Within detailed balance with unit sticking on rev-vdW-DF2, (CH3)3CNH2 adsorbed on Si-terminated tetragonal MoSi2(112) (remark: this method missed its lab check on binding energies) is found to have a log10 of the desorption rate constant in s⁻¹ (200 °C) of 3.7, a log10 of the desorption rate constant in s⁻¹ (300 °C) of 6.0 and a log10 of the desorption rate constant in s⁻¹ (400 °C) of 7.6.
the fragmentation of gaseous P(OH) into P⁻ and OH upon electron attachment was studied in PBE0-D3(BJ)//ωB97X-D3(BJ) (remark: not checked against measurements), where its thermochemical threshold energy at 0 K equals 2.99 eV.
Within RPBE, Ru(0001)-supported Rh5 cluster (lowest form found, unreacted with the surface) (remark: the same calculation in r2SCAN+rVV10 missed its lab check) is found to have a binding energy per atom against isolated adatoms (positive if bound) of 0.33 eV, an energy per atom relative to the bulk metal of 0.29 eV, a binding energy per atom against free atoms (positive if bound) of 4.70 eV and an energy to split into adsorbed clusters of 3 and 2 atoms of 0.76 eV.
the gas-phase dissociation In(SH)2 → In(SH) + SH was studied in ωB97M-V//ωB97X-D3(BJ) (remark: not checked against measurements), where its bond dissociation energy at 0 K equals 1.40 eV.